gas-phase reaction SnCl4(thf) → SnCl4 + THF, thf: tetrahydrofuran by PBE0-D3(BJ) => Sn-O bond length to the leaving ligand in the reactant 2.364 angstrom, total Wiberg-Mayer bond order to the leaving ligand 0.23, relaxed force constant of the breaking bond 40 N/m, net charge on the dissociating ligand in the undissociated reactant from Bader analysis 0.06 e, bond snapping energy (electronic, unrelaxed fragments) 93 kJ mol⁻¹
the gas-phase reaction SnMe2(OMe)2 → SnMe2(OMe) + OMe by PBE0-D3(BJ) => Sn-O bond length to the leaving ligand in the reactant 1.974 angstrom, total Wiberg-Mayer bond order to the leaving ligand 0.69, relaxed force constant of the breaking bond 305 N/m, net charge on the dissociating ligand in the undissociated reactant from Bader analysis -0.67 e, bond snapping energy (electronic, unrelaxed fragments) 349 kJ mol⁻¹
gas-phase reaction SnH3(OEt) → SnH3 + OEt by PBE0-D3(BJ) => Sn-O bond length to the leaving ligand in the reactant 1.969 angstrom, total Wiberg-Mayer bond order to the leaving ligand 0.72, relaxed force constant of the breaking bond 317 N/m, net charge on the dissociating ligand in the undissociated reactant from Bader analysis -0.65 e, bond snapping energy (electronic, unrelaxed fragments) 329 kJ mol⁻¹